Task: estimate the r²SCAN+rVV10 result for Ag2SiSe3 (space group Cmc21).
Answer: density 5.51 g/cm^3, energy relative to the most stable decomposition products 40 meV per atom and cohesive energy per atom 3.50 eV per atom

Task: estimate the r²SCAN result for C$_{4}$MoReW$_{2}$ (space group Pmm2, No. 25).
Answer: magnetic moment per atom 0.00 μB per atom

Task: estimate the r²SCAN result for NV⁻ in diamond at (−0.5, −0.5, +0.25)% strain.
Answer: radiative decay lifetime 20.3 ns and Δμ$_{z}$ 2.61 D

Task: estimate the r²SCAN result for thorium tungstate (space group I4/m, No. 87).
Answer: electron effective mass m* 1.65 m_0